DFT results

- AlN (aluminum nitride), Li–H defect pair (Li_{Al}–Hᵢ), charge 0, spin 1/2, about Cs symmetry, nucleus: Al with 4 N at 1.88 to 1.90 Å, 4.63 Å from the atom with the most spin, mean of 2 alike: PBEsol on HSE06 geometries (remark: the isotropic part lacks core polarization) a_iso(²⁷Al) -2.24 MHz, b(²⁷Al) = (A_∥ − A_iso)/2 1.36 MHz
- alpha-Al2O3 in R-3c, C on O's site next to Ga on Al's site, charge -1, spin 1/2, about C1 symmetry, nucleus: Al with 5 O at 1.87 to 2.08 Å and 1 C at 1.97 Å, 1.97 Å from the atom with the most spin: HSE06 (remark: the isotropic part lacks core polarization) a_iso(²⁷Al) 79.5 MHz, b(²⁷Al) = (A_∥ − A_iso)/2 8.08 MHz